Calculated properties

compound	space group	system	functional	result
Rh (metallic rhodium)	Fm-3m	interstitial O at the 1/2⟨110⟩ 60° dislocation, b = 1/2⟨110⟩, line direction ⟨110⟩, slip plane (111), defect spacing of 8.0 Å along the line	PBEsol	dNN(O) in the bulk 1.89 Å; Löwdin atomic charge on O (bulk) -0.52 e
Si (elemental silicon)	Fd-3m	interstitial O at the 30° Shockley partial, Burgers vector 1/6⟨112⟩, line along ⟨110⟩, glide plane (111), core structure: glide set, with its core atoms paired along the line, one defect per 15.4 Å of line	r2SCAN	nearest-neighbour distance of O in the bulk, charge state 0 1.61 Å; net charge on the oxygen atom from Löwdin population analysis, for the bulk defect with total charge 0 -0.81 e; defect-induced volume change upon relaxation in the bulk, charge 0 12.3 Å3